First-principles data

Q: What does PBEsol+D3 give for a (11$\bar{2}$0)-oriented surface of rhombohedral magnesium zinc selenide MgZnSe$_{2}$ [R3m] (6.1 Å thick)?
A: The γ$_{surf}$ is 0.7 J m-2.

Task: estimate the PBEsol+D3(BJ) result for a (0 1 0)-oriented surface of orthorhombic magnesium zinc oxide MgZn$_{3}$O$_{4}$ [Amm2] (11.9 Å thick) (remark: doubtful: it includes the strain energy of another functional's geometry).
Answer: γ$_{surf}$ 3.0 J m-2

Q: What does r2SCAN give for a (0 1 0)-oriented surface of cotunnite-type calcium hydride [Pnma] (8.8 Å thick)?
A: The γ$_{surf}$ is 0.7 J m-2.

Task: estimate the r2SCAN result for the (110) surface of BaThTe4 [C2/m] (5.7 Å film).
Answer: γ$_{surf}$ 0.4 J m-2

Task: estimate the r2SCAN result for a (0 1 0)-oriented surface of orthorhombic zirconium titanium silicide ZrTiSi$_{2}$ [Pmc2$_{1}$] (10.3 Å thick) (remark: doubtful: it includes the strain energy of another functional's geometry).
Answer: γ$_{surf}$ 2.4 J m-2

Task: estimate the EAM (force field) result for a (1 0 0)-oriented surface of monoclinic Ni$_{5}$Ag$_{2}$ intermetallic [C2/m] (15.3 Å thick).
Answer: γ$_{surf}$ 1.5 J m-2

Q: What does PBEsol give for a (1 1 0)-oriented surface of fct CoPt (9.4 Å thick)?
A: The γ$_{surf}$ is 2.6 J m-2.

Task: estimate the PBEsol result for a (10$\bar{1}$0)-oriented surface of trigonal chromium platinum telluride CrPtTe$_{4}$ [P$\bar{3}$m1] (6.9 Å thick).
Answer: γ$_{surf}$ 0.7 J m-2

Task: estimate the PBEsol result for a (1 0 0)-oriented surface of tetragonal magnesium tantalate (MgTa$_{2}$O$_{6}$) [P4$_{2}$/mnm] (9.5 Å thick).
Answer: γ$_{surf}$ 1.2 J m-2

Task: estimate the PET-OMAD-S (machine-learned potential) result for a (0 0 1)-oriented surface of orthorhombic dicalcium stannide (Ca$_{2}$Sn) [Pnma] (14.4 Å thick).
Answer: γ$_{surf}$ 1.0 J m-2

Task: estimate the PBEsol result for a (1 1 1)-oriented surface of L12 Fe$_{3}$Ga [Pm$\bar{3}$m] (6.2 Å thick).
Answer: γ$_{surf}$ 2.2 J m-2

Q: What does PET-OMat-S (machine-learned potential) give for a (1 0 0)-oriented surface of monoclinic Zn$_{5}$S$_{3}$Se$_{2}$ [C2] (4.3 Å thick)?
A: The γ$_{surf}$ is 0.6 J m-2.

Q: What does PBEsol give for a (11$\bar{2}$0)-oriented surface of trigonal HgAs$_{2}$O$_{6}$ [P$\bar{3}$1m] (9.9 Å thick) (remark: doubtful: it includes the strain energy of another functional's geometry)?
A: The γ$_{surf}$ is 0.8 J m-2.

Q: What does PET-OMat-S+D3(BJ) (machine-learned potential) give for a (11$\bar{2}$0)-oriented surface of rhombohedral indium gallium aluminum antimonide InGa$_{2}$Al$_{2}$Sb$_{5}$ [R3m] (6.6 Å thick)?
A: The γ$_{surf}$ is 0.7 J m-2.

Q: What does PET-OMAD-S (machine-learned potential) give for the (010) surface of W3Mo [P21/m] (4.4 Å film)?
A: The γ$_{surf}$ is 3.2 J m-2.

Q: What does PBEsol give for a (1 0 0)-oriented surface of tetragonal hafnium oxide (HfO$_{2}$) [P4$_{2}$/nmc] (7.1 Å thick)?
A: The γ$_{surf}$ is 1.2 J m-2.

Q: What does r2SCAN give for the (10-10) surface of hcp Ag [P63/mmc] (12.4 Å film) (remark: doubtful: it includes the strain energy of another functional's geometry)?
A: The γ$_{surf}$ is 0.9 J m-2.
When Ag (Fm-3m) is measured, the mean surface energy is 1.14 J/m².

Q: What does PET-OMAD-S (machine-learned potential) give for a (11$\bar{2}$0)-oriented surface of rhombohedral gallium aluminum oxide GaAl$_{3}$O$_{6}$ [R$\bar{3}$] (4.8 Å thick)?
A: The γ$_{surf}$ is 1.4 J m-2.

Task: estimate the PBE+D3 result for a (11$\bar{2}$0)-oriented surface of trigonal indium gallium phosphide InGaP$_{2}$ [P3m1] (6.0 Å thick) (remark: doubtful: it includes the strain energy of another functional's geometry).
Answer: γ$_{surf}$ 0.8 J m-2

Q: What does EAM (force field) give for a (1 0 0)-oriented surface of D023 zirconium trialuminide [I4/mmm] (6.0 Å thick)?
A: The γ$_{surf}$ is 1.0 J m-2.

Q: What does r2SCAN give for a (1 0 0)-oriented surface of monoclinic titanium orthosilicate (TiSiO$_{4}$) [C2/m] (13.3 Å thick)?
A: The γ$_{surf}$ is 1.1 J m-2.

Q: What does EAM (force field) give for a (1 0 0)-oriented surface of orthorhombic CoPtNi intermetallic [Imm2] (6.6 Å thick)?
A: The γ$_{surf}$ is 2.6 J m-2.

Task: estimate the MACE-MPA-0 (machine-learned potential) result for a (1 0 0)-oriented surface of orthorhombic tantalum nickel silicide TaNiSi$_{2}$ [Pmn2$_{1}$] (6.1 Å thick).
Answer: γ$_{surf}$ 1.5 J m-2

Q: What does PBE give for a (1 0 0)-oriented surface of orthorhombic gallium aluminum arsenide GaAl$_{4}$As$_{5}$ [Imm2] (8.1 Å thick)?
A: The γ$_{surf}$ is 0.7 J m-2.

Task: estimate the PBE result for the (100) surface of GaAl5As6 [C2/m] (20.0 Å film).
Answer: γ$_{surf}$ 0.5 J m-2

Q: What does PBE give for a (11$\bar{2}$0)-oriented surface of trigonal In$_{2}$AsSb [P3m1] (4.5 Å thick)?
A: The γ$_{surf}$ is 0.3 J m-2.

Q: What does PBEsol give for the (110) surface of fluorite-type PtAl2 [Fm-3m] (8.3 Å film)?
A: The γ$_{surf}$ is 1.5 J m-2.

Task: estimate the PBE result for a (0 0 1)-oriented surface of orthorhombic magnesium zinc oxide MgZn$_{2}$O$_{3}$ [Immm] (9.0 Å thick).
Answer: γ$_{surf}$ 1.8 J m-2

Q: What does MACE-MPA-0 (machine-learned potential) give for the (110) surface of NbW4 [I4/mmm] (4.5 Å film)?
A: The γ$_{surf}$ is 2.9 J m-2.

Task: estimate the SevenNet-l3i5+D3(BJ) (machine-learned potential) result for a (0 0 1)-oriented surface of orthorhombic hafnium palladium silicide HfPdSi [Pnma] (7.5 Å thick).
Answer: γ$_{surf}$ 2.6 J m-2

Q: What does PBEsol give for the (11-20) surface of PbCdTe2 [R-3m] (8.8 Å film)?
A: The γ$_{surf}$ is 0.3 J m-2.

Task: estimate the r2SCAN+D3(BJ) result for a (1 0 0)-oriented surface of orthorhombic SrBiO$_{2}$I [Cmcm] (11.7 Å thick) (remark: doubtful: it includes the strain energy of another functional's geometry).
Answer: γ$_{surf}$ 1.0 J m-2